exit-channel complex of the gas-phase TiF$_{4}$ + Zn(C$_{2}$H$_{5}$)$_{2}$ → Ti(C$_{2}$H$_{5}$)F$_{3}$ + Zn(C$_{2}$H$_{5}$)F ligand exchange, singlet
functional: ωB97X-D3(BJ)
Zn-F distance (bond that the reaction forms): 1.94 Å
Zn-F Mayer bond order (bond that the reaction forms): 0.37

gaseous ZnFBr, name: bromofluorozinc
functional: ωB97X-D3(BJ)
Zn-F distance: 1.747 Å
Zn-Br distance: 2.207 Å
Br-Zn-F angle: 180 degrees